When the (11-20) surface of AgAlSe2 in P3m1 (5.6 Å film) is calculated with GGA-PBEsol, the ionization energy is 5.63 eV.